Simulation summary

Hf(OiPr)4 adsorbed on α-cristobalite SiO2(101) with 2.4 OSiMe3 and 2.4 OH per nm², coverage 0.61 per nm², intact; RPBE-D3//r2SCAN+rVV10 (remark: not checked against measurements; one of several forms of this termination; counts from the monomer, though the vapour can be largely dimers); energy of adsorption, negative when adsorption is favorable: -0.86 eV
HfI<sub>4</sub> adsorbate on the clean (111) surface of copper, molecular adsorption, coverage 1.14 nm⁻²; rev-vdW-DF2 (remark: the same calculation in r2SCAN+rVV10 missed its lab check); energy of adsorption, negative when adsorption is favorable: -2.21 eV
H<sub>2</sub>O adsorbate on chlorinated P2_1/c HfO<sub>2</sub>(-111), 2.3 terminal and 6.9 bridging Cl nm⁻², molecular adsorption, coverage 0.76 nm⁻²; ωB97M-V//r2SCAN+rVV10 (remark: not checked against measurements); energy of adsorption, negative when adsorption is favorable: -0.38 eV
C<sub>2</sub>H<sub>4</sub> on hydroxylated α-Al<sub>2</sub>O<sub>3</sub>(0001) with 15.3 bridging OH per nm², molecular adsorption, coverage 0.73 nm⁻²; r2SCAN+rVV10 (remark: not checked against measurements); energy of adsorption, negative when adsorption is favorable: -0.32 eV
phenol adsorbed on bare Rh(111), molecular adsorption, coverage 1.01 nm⁻²; vdW-DF2 (remark: the same calculation in r2SCAN+rVV10 missed its lab check); energy of adsorption, negative when adsorption is favorable: -0.74 eV
H2S adsorbed on bare zinc-blende ZnS(110), molecular adsorption, coverage 0.82 nm⁻²; ωB97M-V//r2SCAN+rVV10 (remark: the same calculation in r2SCAN+rVV10 missed its lab check); energy of adsorption, negative when adsorption is favorable: -0.76 eV
C<sub>2</sub>H<sub>2</sub> adsorbed on the clean Si-Co-Si-terminated CoSi<sub>2</sub>(111) surface, molecular adsorption, coverage 0.91 nm⁻²; RPBE (remark: not checked against measurements); energy of adsorption, negative when adsorption is favorable: -2.00 eV
CO on Mo(110) bearing a (2×1) half layer of O at threefold sites, molecular adsorption, coverage 0.89 nm⁻²; rev-vdW-DF2 (remark: not checked against measurements); energy of adsorption, negative when adsorption is favorable: -1.27 eV
Hf(NMe2)4 adsorbed on TiN(111), with a full layer of O in the places of the next N, coverage 0.68 per nm², intact; rev-vdW-DF2 (remark: not checked against measurements; an idealized termination; a bond of the surface opens); energy of adsorption, negative when adsorption is favorable: -1.70 eV
Ru(dmpd)2 adsorbed on Ru(0001), dmpd: 2,4-dimethylpentadienyl; r2SCAN+rVV10//rev-vdW-DF2 (remark: the same calculation in rev-vdW-DF2 missed its lab check); E<sub>ad</sub> (negative = bound): -1.53 eV; formation energy relative to Ru(s), CH<sub>4</sub>(g) and H<sub>2</sub>(g): 14.09 eV
Co(acac)2 adsorbed on Al/Co-terminated CoAl(110) precovered with 5.0 CH3 per nm², 1.6 nm² cell, acac: acetylacetonate; optB88-vdW//rev-vdW-DF2 (remark: the same calculation in rev-vdW-DF2 missed its lab check on clean surfaces); E<sub>ad</sub> (negative = bound): -1.35 eV
Al(C<sub>2</sub>H<sub>5</sub>)<sub>3</sub> adsorbed on (110)-oriented, Al/Ni-terminated NiAl after prior adsorption of 4.3 CO per nm², periodic surface cell of 0.94 square nanometres; RPBE//rev-vdW-DF2 (remark: the same calculation in rev-vdW-DF2 missed its lab check on clean surfaces; it may split as it lands); E<sub>ad</sub> (negative = bound): 0.80 eV; weakening of adsorption relative to the clean surface (positive if weaker): 0.64 eV
H(ads) on bare RuAl(110), atomic adsorption, adsorbate surface density 1.00 × 10¹⁸ m⁻²; vdW-DF2 (remark: the same calculation in r2SCAN+rVV10 missed its lab check); energy of adsorption, negative when adsorption is favorable: -2.79 eV; adsorption energy per half H<sub>2</sub> molecule consumed, free H<sub>2</sub> as reference: -0.35 eV
H<sub>2</sub>S on a distorted clean cubic TaN(100) surface, molecular adsorption, coverage 0.65 nm⁻²; r2SCAN+rVV10 (remark: this method missed its lab check; the thin slab distorts; the surface is metastable, as it has a lower form; at best metastable, as a reacted form is lower in r2SCAN+rVV10); energy of adsorption, negative when adsorption is favorable: -0.85 eV
SiF<sub>4</sub>/Si(111):H, with each top-layer Si bonded to a single H, molecular adsorption, coverage 0.87 nm⁻²; RPBE-D3//r2SCAN+rVV10 (remark: not checked against measurements); energy of adsorption, negative when adsorption is favorable: -0.15 eV
Ir(acac)(CO)2 adsorbed on Si-terminated IrSi(011) (axes b < a < c), acac: acetylacetonate; optB88-vdW//rev-vdW-DF2 (remark: the same calculation in rev-vdW-DF2 missed its lab check); E<sub>ad</sub> (negative = bound): -2.64 eV; formation energy ΔE<sub>f</sub> with respect to solid iridium and gaseous CH<sub>4</sub>, H<sub>2</sub>O and H<sub>2</sub>: 6.67 eV
benzene adsorbed on bare Cu2O(111), molecular adsorption, coverage 0.81 nm⁻²; r2SCAN+rVV10; energy of adsorption, negative when adsorption is favorable: -1.22 eV
H<sub>2</sub> adsorption on isolated single-layer h-BN without a substrate, molecular adsorption, coverage 0.74 nm⁻²; r2SCAN+rVV10 (remark: not checked against measurements); energy of adsorption, negative when adsorption is favorable: -0.04 eV
TaF<sub>5</sub> on Si-terminated TaSi<sub>2</sub>(10-12); RPBE//rev-vdW-DF2 (remark: the same calculation in rev-vdW-DF2 missed its lab check); E<sub>ad</sub> (negative = bound): 0.06 eV; formation energy relative to Ta(s), HF(g) and H<sub>2</sub>(g): -5.20 eV
ScI<sub>3</sub> surface species on ScSi(010) with Sc and Si in the topmost layer (axis lengths c < a < b); r2SCAN+rVV10//rev-vdW-DF2 (remark: the same calculation in rev-vdW-DF2 missed its lab check); E<sub>ad</sub> (negative = bound): -4.43 eV; formation energy relative to Sc(s), HI(g) and H<sub>2</sub>(g): -8.74 eV
C<sub>2</sub>H<sub>6</sub> on Al/Rh-terminated RhAl(110); rev-vdW-DF2 (remark: this method missed its lab check); E<sub>ad</sub> (negative = bound): -0.25 eV; ΔE<sub>form</sub> (ref. CH<sub>4</sub>(g) and H<sub>2</sub>(g)): 0.47 eV
clean anatase TiO<sub>2</sub>(101) with adsorbed N<sub>2</sub>H<sub>4</sub>, molecular adsorption, coverage 0.86 nm⁻²; HSE06-D3//r2SCAN+rVV10; energy of adsorption, negative when adsorption is favorable: -1.43 eV
atomic F adsorbed on W(110), with half a layer of O in threefold hollows (2×1), adsorbate surface density 0.88 × 10¹⁸ m⁻²; r2SCAN+rVV10 (remark: not checked against measurements); energy of adsorption, negative when adsorption is favorable: -4.88 eV; adsorption energy per half F<sub>2</sub> molecule consumed, free F<sub>2</sub> as reference: -4.01 eV
MoO<sub>2</sub>I/MoSi<sub>2</sub>(10-11) (hexagonal phase, Si termination); RPBE//rev-vdW-DF2 (remark: the same calculation in rev-vdW-DF2 missed its lab check); E<sub>ad</sub> (negative = bound): -3.32 eV; formation energy ΔE<sub>f</sub> with respect to solid molybdenum and gaseous HI, H<sub>2</sub>O and H<sub>2</sub>: -2.05 eV